Calculations on Li₈Mn₃Ge₄O₁₅ in P1, triclinic with r²SCAN+U yield a ρ of 3.72 g/cm^3.
With r²SCAN+rVV10, we obtain for BiVSiO6 in P21/c a ρ of 5.40 g/cm^3, an energy above the convex hull of competing phases of 51 meV atom⁻¹ and a cohesive energy of the solid of 5.68 eV/atom.
Calculations on Ba2MoTcO6 in Fm-3m with r²SCAN yield a ρ of 7.11 g/cm^3, an energy above the convex hull of competing phases of 24 meV atom⁻¹, a cohesive energy of the solid of 5.84 eV/atom and a density of states at the Fermi level of 0.27 per eV per atom.
Calculations on lutetium oxide (Lu₂O₃) in P4₂/nmc, tetragonal with r²SCAN+rVV10 yield a ρ of 9.33 g/cm^3 and a cohesive energy of the solid of 7.28 eV/atom. When Lu2O3 (bcc, Ia-3) is measured, the density is 9.42 g/cm³.
Calculations on TiNbSn2 in Pm with r²SCAN yield a ρ of 7.83 g/cm^3, an energy above the convex hull of competing phases of 30 meV atom⁻¹, a cohesive energy of the solid of 4.65 eV/atom and a density of states at the Fermi level of 0.40 per eV per atom.
With r²SCAN+rVV10, we obtain for BiIn3Te6 in P21/m a ρ of 5.98 g/cm^3, an energy above the convex hull of competing phases of 20 meV atom⁻¹ and a cohesive energy of the solid of 2.91 eV/atom.
With r²SCAN, we obtain for titanium vanadium nitride (Ti₄VN₄) in I4/m, tetragonal (spin polarization neglected) a ρ of 5.42 g/cm^3, a cohesive energy of the solid of 6.44 eV/atom and a density of states at the Fermi level of 0.471 per eV per atom.
Calculations on Fe₂SBr₂ in C2/m, monoclinic with r²SCAN+rVV10 yield a ρ of 4.50 g/cm^3, an energy above the convex hull of competing phases of 19 meV atom⁻¹, a cohesive energy of the solid of 3.79 eV/atom and a density of states at the Fermi level of 0.26 per eV per atom.